First-principles data

formula	symmetry	case	theory	remark	result
Ti2V2CN3	R-3m	(11-20) surface, 5.9 Å film	r²SCAN	-	electronic DOS in a window of about ±0.2 eV centered on the Fermi energy 0.466 states/eV per atom
Zr₂PtGe₂(100) slab	#127	9.8 Å film	HSE06	-	electronic DOS in a window of about ±0.2 eV centered on the Fermi energy 0.399 states/eV per atom
MgZrCo₂	#225	-	LDA	-	electronic DOS in a window of about ±0.2 eV centered on the Fermi energy 0.460 states/eV per atom; average electron speed at the Fermi level 3.301 10⁵ m/s
ordered Hf₀.₂₅Zr₀.₇₅N(110) slab	#123	6.8 Å film	HSE06	-	electronic DOS in a window of about ±0.2 eV centered on the Fermi energy 0.264 states/eV per atom
Sc₆Te₂Se(010) slab	#12	3.8 Å film	GGA-PBEsol	-	electronic DOS in a window of about ±0.2 eV centered on the Fermi energy 1.619 states/eV per atom
Heusler Ni₂MnSn	-	-	GGA-PBEsol	-	electronic DOS in a window of about ±0.2 eV centered on the Fermi energy 0.653 states/eV per atom; average electron speed at the Fermi level 4.379 10⁵ m/s; spin polarisation in the vicinity of the Fermi level -28.22 %; largest local magnetic moment (spin contribution) 3.464 μB
ordered W₀.₁Mo₀.₉(101) slab	#123	9.2 Å film	GGA-PBEsol	doubtful	electronic DOS in a window of about ±0.2 eV centered on the Fermi energy 0.799 states/eV per atom
PtPb₂(100) slab	#140	13.9 Å film	r²SCAN	-	electronic DOS in a window of about ±0.2 eV centered on the Fermi energy 0.449 states/eV per atom
HfCoPt2	I4/mmm	(100) surface, 5.8 Å film	r²SCAN	-	electronic DOS in a window of about ±0.2 eV centered on the Fermi energy 0.802 states/eV per atom; spin polarisation in the vicinity of the Fermi level -20.56 %; largest local magnetic moment (spin contribution) 1.963 μB
Au2Sn	I4/mmm	-	r2SCAN+SOC	-	electronic DOS in a window of about ±0.2 eV centered on the Fermi energy 0.285 states/eV per atom; average electron speed at the Fermi level 10.82 10⁵ m/s
ZrAu₂(100) slab	#139	5.3 Å film	r²SCAN	doubtful	electronic DOS in a window of about ±0.2 eV centered on the Fermi energy 0.617 states/eV per atom
Sc₅Bi	#65	-	r²SCAN	-	electronic DOS in a window of about ±0.2 eV centered on the Fermi energy 1.529 states/eV per atom